{"compound": "hydroxylated (0001) surface of α-Al2O3 with OH coverages of 5.1 nm⁻² (terminal) and 5.1 nm⁻² (bridging)", "system": "Br atom (bonded to Al of the surface; accepting an H bond from O) of reacted HBr (split into Br (on Al) and H (on O)), adsorption density 0.73 nm⁻²", "method": "r²SCAN+rVV10", "remark": "other products may be lower", "adsorbate–surface Br–Al bond length [angstrom]": 2.47, "H···acceptor distance of the hydrogen bond accepted from O [angstrom]": 2.21, "height along the surface normal, measured from the adsorbate-free slab's topmost heavy atom [angstrom]": 0.4}